According to hybrid DFT (HSE06), PtTaNbTe₆ (space group #8) (under biaxial strain of +1.5% in the (001) plane) has a calculated E_gap of 0.00 eV. According to DFT (PBEsol), Hf₂TiMoN₂ (space group #38) has a calculated E_gap of 0.00 eV. At the hybrid DFT (HSE06) level, Zr2HgGa (space group P4/mmm) shows a calculated E_gap of 0.00 eV. According to hybrid DFT (HSE06), chromium thiochloride (space group #59) (under biaxial strain of +0.5% in the (001) plane) (remark: doubtful) has a calculated E_gap of 1.73 eV. According to DFT (r2SCAN), Ta₃Nb₂Ru₃ (space group #65) has a calculated E_gap of 0.00 eV. According to r2SCANh, LaCdPTe (space group #166) has a calculated E_gap of 1.11 eV. At the PBEsol0 level, O1-nickel(IV) oxide (-0.8% [11̄00] uniaxial strain) shows a calculated E_gap of 3.49 eV. According to r2SCAN+D3(BJ), Al₂TeS₄ (space group #12) has a calculated E_gap of 1.91 eV. According to revPBE0, ZnGe₂O₅ (space group #2) has a calculated E_gap of 4.84 eV. At the DFT (r2SCAN) level, chalcopyrite cadmium germanium diarsenide (under biaxial strain of -1.5% in the (110) plane) shows a calculated E_gap of 0.20 eV. In the lab, unstrained CdGeAs2 (I-42d) shows a band gap of 0.53 eV (0 K). At the hybrid DFT (HSE06) level, Co8P8Te5Se3 (space group P1) (-2% biaxial strain in the (001) plane) shows a calculated E_gap of 1.11 eV. According to DFT-LDA, FePdSe4 (space group C2/m) (spins 120° spiral) has a calculated E_gap of 0.00 eV. According to HSE03, HfTaSe3Te (space group Pm) has a calculated E_gap of 0.00 eV. According to hybrid DFT (HSE06), Re₃HfS₄Te₄ (space group #160) has a calculated E_gap of 0.00 eV. According to r2SCAN+rVV10, wurtzite magnesium telluride (+5.4% shear deformation between [11̄00] and [112̄0]) has a calculated E_gap of 3.01 eV. As measured, unstrained MgTe (β, wurtzite, P63mc) has a band gap of 3.49 eV (direct). At the DFT (PBEsol) level, MnNi₆ (space group #166) shows a calculated E_gap of 0.00 eV.